Calculated properties

Ba2Mo3As3 [P-6m2] by r2SCAN+rVV10, from the Fermi surface => ⟨ω_p⟩ 1.76 eV
Fe3PdN [Pm-3m] by r2SCAN, from the Fermi surface => ⟨ω_p⟩ 3.47 eV
Nb2CSb2 [P-3m1] by r2SCAN+rVV10, from the Fermi surface => ⟨ω_p⟩ 4.95 eV
CuZr3Te6 [P21/m] by r2SCAN, from the Fermi surface => ⟨ω_p⟩ 1.53 eV
BaNi2Ge [Pmmn] by r2SCAN, from the Fermi surface => ⟨ω_p⟩ 3.35 eV
VMnOs2 [Fm-3m] by r2SCAN, from the Fermi surface => ⟨ω_p⟩ 4.70 eV
LiCu2Sn [P63/mmc] by r2SCAN+rVV10, from the Fermi surface => ⟨ω_p⟩ 6.09 eV
Y3Mg3RuCl [P4/nmm] by r2SCAN+rVV10, from the Fermi surface => ⟨ω_p⟩ 2.89 eV
GeNb3Se3 [P63/m] by PBEsol, from the Fermi surface => ⟨ω_p⟩ 1.82 eV
LaRuP [Pnma] by r2SCAN, from the Fermi surface => ⟨ω_p⟩ 2.18 eV
Na8Ga26N25 [P3m1] by r2SCAN, from the Fermi surface => ⟨ω_p⟩ 2.43 eV
PdH [P3m1] by r2SCAN, from the Fermi surface => ⟨ω_p⟩ 6.59 eV
Sr2Pr5Pt7 [Pnma] by r2SCAN+rVV10, from the Fermi surface => ⟨ω_p⟩ 2.52 eV
Zr2P3S [P4mm] by r2SCAN+rVV10, from the Fermi surface => ⟨ω_p⟩ 4.94 eV
TlSiP [P-3m1] by r2SCAN, from the Fermi surface => ⟨ω_p⟩ 3.80 eV
YAuSn [P63mc] by r2SCAN, from the Fermi surface => ⟨ω_p⟩ 1.54 eV
LiY2RuI2 [P-3m1] by r2SCAN+rVV10, from the Fermi surface => ⟨ω_p⟩ 2.48 eV
Pt3HgIn2 [P6/mmm] by r2SCAN+rVV10, from the Fermi surface => ⟨ω_p⟩ 5.60 eV
TiTaSe4 [P2/m] by r2SCAN, from the Fermi surface => ⟨ω_p⟩ 3.54 eV
K2SbTe3 [P4/nmm] by r2SCAN+rVV10, from the Fermi surface => ⟨ω_p⟩ 6.80 eV
CoPtCu2Au7O2 [P3m1] by r2SCAN+rVV10, from the Fermi surface => ⟨ω_p⟩ 5.88 eV
Y5In2As [Amm2] by r2SCAN, from the Fermi surface => ⟨ω_p⟩ 1.02 eV
Pd2Te [Cmcm] by r2SCAN, from the Fermi surface => ⟨ω_p⟩ 4.10 eV
TiNi3P2 [Pmn21] by PBEsol, from the Fermi surface => ⟨ω_p⟩ 2.84 eV
WReTe2 [P-4m2] by r2SCAN+rVV10, from the Fermi surface => ⟨ω_p⟩ 3.03 eV
Hg16Pb7Se5 [P4/mmm] by r2SCAN, from the Fermi surface => ⟨ω_p⟩ 4.03 eV
Sr3Ge3H2 [C2/m] by r2SCAN+rVV10, from the Fermi surface => ⟨ω_p⟩ 1.89 eV
La3Ni4As4O2 [I4/mmm] by r2SCAN, from the Fermi surface => ⟨ω_p⟩ 3.43 eV
ZrTiInN [P-3m1] by r2SCAN, from the Fermi surface => ⟨ω_p⟩ 2.85 eV
PtAu2Te6 [P-31m] by r2SCAN+rVV10, from the Fermi surface => ⟨ω_p⟩ 5.65 eV
Th3Cd2C [P4132] by PBEsol, from the Fermi surface => ⟨ω_p⟩ 1.60 eV
Pd2ZnAl [Fm-3m] by r2SCAN, from the Fermi surface => ⟨ω_p⟩ 8.30 eV